Mn$_{2}$Al in I4/mmm by DFT (r2SCAN) -> plasma frequency anisotropy ω$_{p}$,mid/ω$_{p}$,max along the principal axes 0.49, flat-surface absorptance averaged over the solar spectrum 45 %, visible light transmittance of a film 10 nm thick 24 %, plasmonic quality factor −ε$_{1}$/ε$_{2}$ at 633 nm 0.00, reflectance at 633 nm 52 %, variation of reflectance R with polarisation at 633 nm 4 points
Ti$_{10}$O$_{13}$N$_{3}$ in Cmcm by DFT (r2SCAN) -> plasma frequency anisotropy ω$_{p}$,mid/ω$_{p}$,max along the principal axes 0.20, flat-surface absorptance averaged over the solar spectrum 68 %, visible light transmittance of a film 200 nm thick 5 %, plasmonic quality factor −ε$_{1}$/ε$_{2}$ at 555 nm 0.00, reflectance at 555 nm 13 %, variation of reflectance R with polarisation at 555 nm 6 points